HfTa2AlC4 (P1), P1 order with 50% unlike pairs by rMS-RPBEl (remark: doubtful: it includes the strain energy of another functional's geometry) → formation energy from the elements -0.5 eV per atom
Be4Mg2SeTe5 (Cm), at 2 GPa by hybrid DFT (HSE06) → theoretical min. direct gap 2.927 eV
Ga3B5N6As2 (Pmm2) by r²SCAN+D3(BJ) → density of states within about 0.4 eV of the Fermi energy 0.203 states/eV per atom
Ge5Si10C (P3m1) by MACE-MPA-0 (machine-learned potential) → stiffness matrix element C44 36.65 GPa, Hill-averaged Poisson ratio 0.257, hardness (Vickers, empirical estimate) 6.518 GPa, longitudinal wave velocity of the polycrystalline aggregate 6.262 km s⁻¹, transverse acoustic velocity v_T in polycrystalline form 3.580 km s⁻¹, Debye temperature from elastic constants 434.8 K
C4Cl4S3 (P-1) by G0W0+BSE → binding energy of the lowest zero-momentum exciton 2.070 eV
Co2GaGe (Fm-3m), on the lattice of Co2AlGe by DFT (r2SCAN) → stiffness matrix element C12 159.2 GPa, stiffness matrix element C44 64.85 GPa, largest on-site spin moment 0.768 Bohr magnetons, Hill-averaged Poisson ratio 0.354, longitudinal wave velocity of the polycrystalline aggregate 5.595 km s⁻¹, transverse acoustic velocity v_T in polycrystalline form 2.663 km s⁻¹
MgHg3STe3 (Pmm2) by DFT (r2SCAN) → median optical transition energy E_med 3.161 eV
ZrNbMo2Cr4C4 (I4mm), at 7.5 GPa by DFT (LDA) → density of states within about 0.4 eV of the Fermi energy 0.626 states/eV per atom
In2AlGaSe6 (P1) by hybrid DFT (HSE06) → theoretical min. direct gap 2.012 eV
BaSc2FeO6 (R-3) by LAK → magnetic moment 0.2 μ_B/atom
K4LiCuAsBi (Cm) by PET-OMAD-S (machine-learned potential) → average volume per atom 31 A^3/atom
MoCr2Ge (Ama2), -3% biaxial strain in the (010) plane, other dimensions held by DFT (r2SCAN) → mean nearest-neighbour distance 2.347 Å, shortest bond length from Mo to its first coordination sphere 2.306 Å, maximum first-shell bond length around molybdenum 2.870 Å